First-principles data

| compound | space group | case | method | remark | ¹⁷O HFC principal value A_ii (lowest in magnitude) [MHz] | ¹⁷O HFC principal value A_ii (second largest in magnitude) [MHz] | principal component of A(¹⁷O) with the largest absolute value [MHz] | core-polarisation term of the isotropic ¹⁷O HFCC [MHz] |
|---|---|---|---|---|---|---|---|---|
| monoclinic zirconia | - | H in an interstitial position complexed with O-site C, charge 0, spin 1/2, on the O site with 3 Zr at a mean 2.09 Å, about C1 symmetry, nucleus: O with 4 Zr at 2.14 to 2.27 Å, 2.63 Å from the atom with the most spin | HSE | this charge is never the stable one | -3.96 | -4.04 | -16.5 | 3.16 |
| monoclinic gallium oxide | - | Ga-site Cr, charge 0, spin 3/2, on the Ga site with 6 O at a mean 2.00 Å, about Cs symmetry, nucleus: O with 2 Ga at 1.83 Å and 1 Cr at 1.96 Å, 1.96 Å from the atom with the most spin | HSE | - | 1.39 | 4.14 | 5.60 | 0.53 |
| monoclinic hafnium oxide | - | Hf-site As, charge 0, spin 1/2, about C1 symmetry, nucleus: O with 3 Hf at 2.12 to 2.19 Å, 2.46 Å from the atom with the most spin | HSE | this charge is never the stable one | -40.1 | -40.3 | -103 | 17.2 |
| anatase TiO2 | I41/amd | vacancy of Ti, charge 0, spin 1, about C1 symmetry, nucleus: O with 1 O at 1.21 Å and 2 Ti at 2.47 to 2.69 Å, 1.21 Å from the atom with the most spin | HSE | the state is in doubt | 46.2 | -79.3 | -81.1 | 68.0 |
| α-quartz silica | - | native O interstitial complexed with Si-site Ge, charge +2, spin 1, about C1 symmetry, nucleus: O with 1 O at 1.22 Å and 1 Si at 1.93 Å, 1.22 Å from the atom with the most spin | HSE | - | 26.0 | -59.9 | -91.7 | 54.1 |
| zinc oxide (ZnO) | - | O-site As, charge +1, spin 1, about C1 symmetry, nucleus: O with 4 Zn at 1.94 to 1.99 Å, 3.3 Å from the atom with the most spin | HSE | - | -7.24 | -7.33 | -22.6 | 4.22 |
| alpha-Al2O3 | R-3c | interstitial O next to interstitial O, charge -1, spin 1/2, about C1 symmetry, nucleus: O with 4 Al at 1.83 to 1.99 Å, 2.29 Å from the atom with the most spin | HSE | this charge is never the stable one | -6.82 | -6.97 | -16.8 | 2.29 |
| alpha-quartz germanium dioxide | P3_121 | H in an interstitial position, charge 0, spin 1/2, about C1 symmetry, nucleus: O with 2 Ge at 1.74 to 1.82 Å, 1.82 Å from the atom with the most spin | HSE | this charge is never the stable one | -46.6 | -48.2 | -133 | 23.3 |
| IGZO (InGaZnO4) | P2/m | Zn-site Li complexed with O-site F, Ga and Zn ordered in rows, charge +1, spin 1/2, on the O site with 3 In and 1 Zn at a mean 2.12 Å, about Cs symmetry, nucleus: O with 2 Ga at 1.91 to 2.09 Å and 2 Zn at 1.98 to 2.02 Å, 2.69 Å from the atom with the most spin, mean of 2 alike | HSE | - | 1.73 | 1.81 | -21.7 | 6.36 |
| zinc-blende InP | F-43m | O on P's site, charge 0, spin 1/2, about Td symmetry, nucleus: O with 4 In at 2.30 to 2.32 Å, part of the defect and with the most spin | HSE | - | -355 | -355 | -355 | -13.9 |
| c-indium oxide | - | In-site Fe, charge 0, spin 5/2, on the In site with 6 O at a mean 2.19 Å, about C2 symmetry, nucleus: O with 1 Fe at 2.09 Å and 3 In at 2.16 to 2.24 Å, 2.09 Å from the atom with the most spin, mean of 2 alike | HSE | - | -7.90 | -8.26 | -16.4 | 2.72 |
| ordered Hf0.5Zr0.5O2 | Pc | Hf-site Cu, polar orthorhombic phase, Hf and Zr in alternate (001) planes, charge 0, spin 3/2, about C1 symmetry, nucleus: O with 1 Cu at 2.05 Å, 2 Zr at 2.13 to 2.33 Å and 1 Hf at 2.24 Å, 2.05 Å from the atom with the most spin | HSE | a lower, rearranged state exists | -7.97 | -8.20 | -32.6 | 6.62 |
| tetragonal SrTiO3 | I4/mcm | vacancy of Ti, charge -3, spin 1/2, about C1 symmetry, nucleus: O with 1 Ti at 1.94 Å and 4 Sr at 2.44 to 3.05 Å, with the most spin | HSE | this charge is never the stable one; some of the distortion may be the host's own | 73.7 | 74.9 | -253 | 94.5 |
| sinoite (disilicon dinitride oxide) | - | Si-site Cu, charge +1, spin 2, about C1 symmetry, nucleus: O with 1 Si at 1.61 Å and 1 Cu at 1.78 Å, 1.78 Å from the atom with the most spin | HSE | - | -0.45 | -12.8 | -18.8 | 8.49 |
| silicon (Si) | - | O in an interstitial position complexed with a substitutional Al impurity, charge 0, spin 1/2, about Cs symmetry, nucleus: O with 1 Si at 1.61 Å and 1 Al at 1.69 Å, part of the defect, 2.86 Å from the atom with the most spin | HSE | this charge is never the stable one; probably depends on the cell's size; sensitive to the k-mesh; rough, as it's sensitive to the k-mesh | -16.8 | -17.2 | -30.5 | 3.50 |
| 4H-silicon carbide | - | O in an interstitial position complexed with C-site F, 4H polytype, charge 0, spin 1/2, on the quasi-cubic site of C, about Cs symmetry, nucleus: O with 2 Si at 1.64 to 1.65 Å, part of the defect, 2.79 Å from the atom with the most spin | HSE | probably depends on the cell's size | -47.5 | -48.1 | -52.4 | -0.35 |
| zircon-type hafnium silicate | - | Si vacancy, charge -1, spin 1/2, about C1 symmetry, nucleus: O with 1 O at 1.31 Å and 2 Hf at 2.17 to 2.30 Å, 1.31 Å from the atom with the most spin | HSE | - | 19.4 | 23.5 | -123 | 38.0 |